First-principles data

| Crystal | System | Method | Remark | Calculated mean energy of the majority-spin Ta d level in the gap (above the valence band edge) [eV] | Calculated bottom of the majority-spin Ta d level in the gap (above the valence band edge) [eV] | Calculated top of the majority-spin Ta d level in the gap (above the valence band edge) [eV] | Filling of the majority-spin Ta d level in the gap [%] | Share on Ta of the majority-spin Ta d level in the gap [%] |
|---|---|---|---|---|---|---|---|---|
| β-Ga2O3 (C2/m) with 4.17% Ta occupancy of the Ga sublattice (N_Ta = 1.6×10²¹ cm⁻³) | periodic array of neutral dopants, site beside 6 O, at the undoped r2SCAN lattice, no spin-orbit coupling | HSE06 on r2SCAN geometries | not checked against measurements | 3.65 | 3.61 | 3.70 | 100 | 78 |